According to PBEsol, the band of the O-H stretch of hydrogen-bonded OH bonded to Si (one mode per cell) at the reacting site after the step O-H* + (O)2Hf(C5H5)(NMe2)* → (O)3Hf(C5H5)* + HNMe2 (earlier: HfCp(NMe2)3 binds at O-H and loses NMe2 as HNMe2, then the grafted group loses NMe2 as HNMe2 to another O-H) on amorphous SiO2 with a surface OH density of 4.1 nm⁻² (computational cell 1.5 nm² in area) (remark: not checked against measurements; one small patch, and a learned potential made the glass; the product may have lower forms; rough, from few k-points) has a sum of the two in-plane components of the infrared intensity per cell of 780 km/mol.